Computed values

We ran DFT (r2SCAN) on Sc5Co2 (C2/c) and found that its formation energy from the elements is -0.13 eV per atom.
We ran DFT (r2SCAN) on C5A3 (pentacalcium trialuminate) and found that its formation energy from the elements is -3.31 eV per atom.
We ran DFT (r2SCAN) on magnesium beryllium oxide (MgBe3O4) (P-43m) and found that its formation energy from the elements is -2.80 eV per atom.
We ran DFT (r2SCAN) on CsTi4Ge2Si2Te4 (Cmm2) and found that its formation energy from the elements is -0.75 eV per atom.